Simulation summary

crystal  space group  case  method  result
cubic HfMnCoRh  F-43m  -  DFT-HSE06  density of states within about 0.2 eV of the Fermi level 0.280 states/eV per atom; spin polarisation near the Fermi level 51.46 %; shear modulus (Hill average) 65.00 GPa; Young's modulus (Hill average) 171.0 GPa; elastic constant C11 205.1 GPa; elastic constant C12 129.4 GPa
tetragonal Zr2Ti2GeSi  P4mm  +2% biaxial strain in the (001) plane  AM05  density of states within about 0.2 eV of the Fermi level 0.884 states/eV per atom; energy relative to the unstrained cell 11.81 meV/atom; mean in-plane stress, positive in tension 5.124 GPa
rhombohedral Pt2NiCuAl2  R3m  -  r²SCAN+rVV10  density of states within about 0.2 eV of the Fermi level 0.465 states/eV per atom
orthorhombic La2Ir2Ni  Immm  +4.5% biaxial strain in the (001) plane, other dimensions held  v2-sregTM  density of states within about 0.2 eV of the Fermi level 0.559 states/eV per atom